Computed values

* Mg3Se2S in Cc: r2SCAN+rVV10 electron effective mass 0.24 mₑ
* Th₆CoCl₁₅ in Im3̄m, cubic: r2SCAN+rVV10 electron effective mass 2.10 mₑ
* BaNb2O3(PO4)2 in R-3m: r²SCAN electron effective mass 1.10 mₑ
* BaCaGeSe4 in P21/m: r2SCAN+rVV10 electron effective mass 0.80 mₑ
* Rb2Zn2AsP in P-6m2: r2SCAN+rVV10 electron effective mass 0.15 mₑ
* SrZrO3 in P4/mbm: r²SCAN electron effective mass 0.56 mₑ
* La₃Si₆N₁₁ in P4bm, tetragonal: r²SCAN electron effective mass 2.60 mₑ
* Bi₂Au₃RbCs₂ in R3̄m, rhombohedral: r2SCAN+rVV10 electron effective mass 0.43 mₑ